Simulation summary

Q: What does ωB97M-V//r2SCAN+rVV10 give for SnCl4 adsorbed on Si(100)-(2×1), with one OH and one H on each dimer, and every OH on the same side of the row (coverage 0.85 per nm², reacted: split into SnCl3 (on Si) and Cl (on Si), 1 Sn-Cl bond opened) (remark: not checked against measurements; other products may be lower)?
A: The energy change on reactive adsorption of the gas-phase molecule (negative if exothermic) is -1.60 eV.